formula & symmetry & theory & remark & formation energy [eV atom⁻¹] \\
\hline
ordered InTe0.25Se0.25S0.5 & Pm, No. 6 & PET-OMat-S (machine-learned potential) & doubtful: it relaxed to a cell whose proportions differ from the given one's by over 8% & -0.44 \\